DFT results

[r2SCAN] trigonal GaBiSeO6 (No. 149), constrained to the BiGaTeO6 lattice: elastic stiffness coefficient c33 = 166.8 GPa, elastic stiffness coefficient c44 = 60.44 GPa, Voigt-Reuss-Hill Poisson ratio ν_VRH = 0.277, longitudinal acoustic velocity (polycrystalline average) = 5.513 km s⁻¹, transverse elastic wave velocity in the polycrystal = 3.061 km s⁻¹, Debye temperature from elastic wave velocities = 433.2 K
[PBEsol] CsNa2AsSe4 (I-42m): elastic stiffness coefficient c33 = 22.48 GPa, elastic stiffness coefficient c44 = 5.00 GPa, Voigt-Reuss-Hill Poisson ratio ν_VRH = 0.346, longitudinal acoustic velocity (polycrystalline average) = 2.723 km s⁻¹, transverse elastic wave velocity in the polycrystal = 1.322 km s⁻¹, Debye temperature from elastic wave velocities = 140.2 K
[r2SCAN] Sc2PAs (P63/mmc): elastic stiffness coefficient c33 = 190.5 GPa, elastic stiffness coefficient c44 = 77.59 GPa, Voigt-Reuss-Hill Poisson ratio ν_VRH = 0.224, longitudinal acoustic velocity (polycrystalline average) = 6.720 km s⁻¹, transverse elastic wave velocity in the polycrystal = 4.010 km s⁻¹, Debye temperature from elastic wave velocities = 487.4 K
[PBEsol] trigonal niobium tantalum indium carbide NbTaInC (No. 164): elastic stiffness coefficient c33 = 300.3 GPa, elastic stiffness coefficient c44 = 118.4 GPa, Voigt-Reuss-Hill Poisson ratio ν_VRH = 0.247, longitudinal acoustic velocity (polycrystalline average) = 5.502 km s⁻¹, transverse elastic wave velocity in the polycrystal = 3.188 km s⁻¹, Debye temperature from elastic wave velocities = 423.6 K
[r2SCAN] rhombohedral Y-Ni-Sn-Al compound YNi4SnAl2 (No. 166), constrained to the YNi4GaAl2 lattice: elastic stiffness coefficient c33 = 142.7 GPa, elastic stiffness coefficient c44 = 60.78 GPa, Voigt-Reuss-Hill Poisson ratio ν_VRH = 0.338, longitudinal acoustic velocity (polycrystalline average) = 5.507 km s⁻¹, transverse elastic wave velocity in the polycrystal = 2.727 km s⁻¹, Debye temperature from elastic wave velocities = 375.2 K
[r2SCAN] Zr3VIn2C2 (P3m1): elastic stiffness coefficient c33 = 241.3 GPa, elastic stiffness coefficient c44 = 84.49 GPa, Voigt-Reuss-Hill Poisson ratio ν_VRH = 0.217, longitudinal acoustic velocity (polycrystalline average) = 5.961 km s⁻¹, transverse elastic wave velocity in the polycrystal = 3.584 km s⁻¹, Debye temperature from elastic wave velocities = 457.8 K
[HSE06] CaLa5S8 (I-4): elastic stiffness coefficient c33 = 129.8 GPa, elastic stiffness coefficient c44 = 33.13 GPa, Voigt-Reuss-Hill Poisson ratio ν_VRH = 0.294, longitudinal acoustic velocity (polycrystalline average) = 4.848 km s⁻¹, transverse elastic wave velocity in the polycrystal = 2.618 km s⁻¹, Debye temperature from elastic wave velocities = 303.8 K
[PBEsol] tetragonal Nb-Ti compound Nb7Ti (No. 139): elastic stiffness coefficient c33 = 241.7 GPa, elastic stiffness coefficient c44 = 14.60 GPa, Voigt-Reuss-Hill Poisson ratio ν_VRH = 0.427, longitudinal acoustic velocity (polycrystalline average) = 4.987 km s⁻¹, transverse elastic wave velocity in the polycrystal = 1.785 km s⁻¹, Debye temperature from elastic wave velocities = 233.1 K
[PBEsol] tetragonal ordered Nb0.8Ta0.2C (No. 87): elastic stiffness coefficient c33 = 702.2 GPa, elastic stiffness coefficient c44 = 172.4 GPa, Voigt-Reuss-Hill Poisson ratio ν_VRH = 0.232, longitudinal acoustic velocity (polycrystalline average) = 8.119 km s⁻¹, transverse elastic wave velocity in the polycrystal = 4.797 km s⁻¹, Debye temperature from elastic wave velocities = 711.4 K
[r2SCAN] trigonal indium copper cobalt antimonide In3Cu2Co2Sb3 (No. 156): elastic stiffness coefficient c33 = 125.5 GPa, elastic stiffness coefficient c44 = 46.22 GPa, Voigt-Reuss-Hill Poisson ratio ν_VRH = 0.321, longitudinal acoustic velocity (polycrystalline average) = 4.096 km s⁻¹, transverse elastic wave velocity in the polycrystal = 2.102 km s⁻¹, Debye temperature from elastic wave velocities = 261.2 K
[HSE12s] hexagonal cobalt rhenium arsenide CoReAs2 (No. 194) (remark: doubtful: it relaxed to a cell whose proportions differ from the given one's by over 8%): elastic stiffness coefficient c33 = 278.7 GPa, elastic stiffness coefficient c44 = 155.6 GPa, Voigt-Reuss-Hill Poisson ratio ν_VRH = 0.322
[r2SCAN] tetragonal Ir-Co-Al compound IrCo4Al5 (No. 123): elastic stiffness coefficient c33 = 365.4 GPa, elastic stiffness coefficient c44 = 155.5 GPa, Voigt-Reuss-Hill Poisson ratio ν_VRH = 0.234, longitudinal acoustic velocity (polycrystalline average) = 6.976 km s⁻¹, transverse elastic wave velocity in the polycrystal = 4.109 km s⁻¹, Debye temperature from elastic wave velocities = 596.6 K
[r2SCAN] rhombohedral Ga3Ra2BaSi3H3 (No. 146), constrained to the BaRa2Al3Si3H3 lattice: elastic stiffness coefficient c33 = 70.43 GPa, elastic stiffness coefficient c44 = 39.50 GPa, Voigt-Reuss-Hill Poisson ratio ν_VRH = 0.178, longitudinal acoustic velocity (polycrystalline average) = 4.162 km s⁻¹, transverse elastic wave velocity in the polycrystal = 2.605 km s⁻¹, Debye temperature from elastic wave velocities = 304.5 K
[PBEsol] Sc2InSe (P63/mmc): elastic stiffness coefficient c33 = 127.7 GPa, elastic stiffness coefficient c44 = 61.05 GPa, Voigt-Reuss-Hill Poisson ratio ν_VRH = 0.266, longitudinal acoustic velocity (polycrystalline average) = 4.944 km s⁻¹, transverse elastic wave velocity in the polycrystal = 2.794 km s⁻¹, Debye temperature from elastic wave velocities = 331.1 K
[PBEsol] trigonal TiScGeN (No. 164): elastic stiffness coefficient c33 = 271.4 GPa, elastic stiffness coefficient c44 = 109.2 GPa, Voigt-Reuss-Hill Poisson ratio ν_VRH = 0.253, longitudinal acoustic velocity (polycrystalline average) = 6.863 km s⁻¹, transverse elastic wave velocity in the polycrystal = 3.948 km s⁻¹, Debye temperature from elastic wave velocities = 545.6 K
[PBEsol] Sc4As2PSe (P4/mmm): elastic stiffness coefficient c33 = 223.3 GPa, elastic stiffness coefficient c44 = 47.14 GPa, Voigt-Reuss-Hill Poisson ratio ν_VRH = 0.234, longitudinal acoustic velocity (polycrystalline average) = 6.175 km s⁻¹, transverse elastic wave velocity in the polycrystal = 3.637 km s⁻¹, Debye temperature from elastic wave velocities = 447.6 K
[HSE06] tetragonal Ni-Co-Al compound Ni4CoAl5 (No. 123): elastic stiffness coefficient c33 = 200.9 GPa, elastic stiffness coefficient c44 = 130.0 GPa, Voigt-Reuss-Hill Poisson ratio ν_VRH = 0.319, longitudinal acoustic velocity (polycrystalline average) = 6.700 km s⁻¹, transverse elastic wave velocity in the polycrystal = 3.456 km s⁻¹, Debye temperature from elastic wave velocities = 508.5 K
[PBEsol] trigonal Ni-Sn compound NiSn4 (No. 152), constrained to the IrSn4 lattice: elastic stiffness coefficient c33 = 110.6 GPa, elastic stiffness coefficient c44 = 26.44 GPa, Voigt-Reuss-Hill Poisson ratio ν_VRH = 0.325, longitudinal acoustic velocity (polycrystalline average) = 3.522 km s⁻¹, transverse elastic wave velocity in the polycrystal = 1.794 km s⁻¹, Debye temperature from elastic wave velocities = 210.8 K
[PBEsol] tetragonal LiAlSe2 (lithium aluminum selenide) (No. 122): elastic stiffness coefficient c33 = 51.84 GPa, elastic stiffness coefficient c44 = 26.57 GPa, Voigt-Reuss-Hill Poisson ratio ν_VRH = 0.312, longitudinal acoustic velocity (polycrystalline average) = 4.224 km s⁻¹, transverse elastic wave velocity in the polycrystal = 2.210 km s⁻¹, Debye temperature from elastic wave velocities = 259.2 K
[PBEsol] SrZrTeO6 (P312): elastic stiffness coefficient c33 = 91.22 GPa, elastic stiffness coefficient c44 = 37.96 GPa, Voigt-Reuss-Hill Poisson ratio ν_VRH = 0.302, longitudinal acoustic velocity (polycrystalline average) = 5.431 km s⁻¹, transverse elastic wave velocity in the polycrystal = 2.892 km s⁻¹, Debye temperature from elastic wave velocities = 391.8 K
[HSE06] tetragonal Ti-Cu-Ni compound Ti4CuNi (No. 123): elastic stiffness coefficient c33 = 169.9 GPa, elastic stiffness coefficient c44 = 76.19 GPa, Voigt-Reuss-Hill Poisson ratio ν_VRH = 0.317, longitudinal acoustic velocity (polycrystalline average) = 6.141 km s⁻¹, transverse elastic wave velocity in the polycrystal = 3.180 km s⁻¹, Debye temperature from elastic wave velocities = 431.1 K
[r2SCAN] Hf4Ru5Zn (P4/mmm): elastic stiffness coefficient c33 = 395.1 GPa, elastic stiffness coefficient c44 = 83.65 GPa, Voigt-Reuss-Hill Poisson ratio ν_VRH = 0.284, longitudinal acoustic velocity (polycrystalline average) = 5.127 km s⁻¹, transverse elastic wave velocity in the polycrystal = 2.816 km s⁻¹, Debye temperature from elastic wave velocities = 369.6 K
[HSE06] tetragonal Ca2SbH (No. 129): elastic stiffness coefficient c33 = 118.8 GPa, elastic stiffness coefficient c44 = 25.37 GPa, Voigt-Reuss-Hill Poisson ratio ν_VRH = 0.203, longitudinal acoustic velocity (polycrystalline average) = 4.900 km s⁻¹, transverse elastic wave velocity in the polycrystal = 2.990 km s⁻¹, Debye temperature from elastic wave velocities = 345.9 K
[BEEF-vdW] MgCuP (P4/nmm): elastic stiffness coefficient c33 = 154.3 GPa, elastic stiffness coefficient c44 = 56.50 GPa, Voigt-Reuss-Hill Poisson ratio ν_VRH = 0.284, longitudinal acoustic velocity (polycrystalline average) = 5.902 km s⁻¹, transverse elastic wave velocity in the polycrystal = 3.239 km s⁻¹, Debye temperature from elastic wave velocities = 432.4 K